formula	space group	system	functional	remark	result
ZrAu<sub>2</sub>Al<sub>2</sub> intermetallic	P4/nmm	(100) facet, 8.1 Å thick film	HSE	-	average DOS within approximately ±0.2 eV of the Fermi level 0.426 states/eV per atom
FeAl6Si2	P-62m	(10-10) surface, 17.3 Å film	LDA	doubtful: it includes the strain energy of another functional's geometry	surface energy per unit area 1.0 J/m^2
La<sub>3</sub>ScSn<sub>12</sub> intermetallic	P4/mmm	neutral carbon at an interstitial site, relative to the pure elements, supercell of 32 atoms	GGA-PBEsol	-	energy of formation 2.2 eV
tantalum titanium oxide TaTi<sub>2</sub>O<sub>6</sub>	P4<sub>2</sub>/mnm	-	GGA-PBEsol	-	average DOS within approximately ±0.4 eV of the Fermi level 0.508 states/eV per atom; spin polarization near the Fermi level 31.39 %; largest local spin magnetic moment μ<sub>spin</sub> 0.259 μB
ScSb3Se4Te2	Cm	sheet, 2 layers	LDA	doubtful	ionization potential 5.9 eV
rocksalt ScS	-	substitutional lithium impurity at the scandium site, doped with 6.25% lithium	r²SCAN	-	unit-cell parameter a 5.214 angstrom; average distance from the impurity site to the 6 nearest atoms 2.585 angstrom; volume change per atom -0.178 %
MgBi2O6	P42/mnm	S substituting for O (site 1 of 2), 1 in 24	r²SCAN+D3(BJ)-ATM	-	substitution energy 3.0 eV
MgZn<sub>5</sub>STe<sub>2</sub>Se<sub>3</sub>	Pm	-	r²SCAN	-	average electron effective mass 0.16 m_e